DFT results

| Formula | System | Functional | Remark | κL (300 K, defect mass perturbation only) [W/m-K] |
|---|---|---|---|---|
| 3C-silicon carbide | Ag replacing C, charge state +3, free-carrier scattering neglected, defect concentration 1 × 10²⁰ cm⁻³ | PBEsol (partly with r2SCAN force constants) + T-matrix and Boltzmann transport | the same calculation in r2SCAN missed its lab check on dopants that give free carriers; from a small supercell, whose images affect the defect strongly | 186 |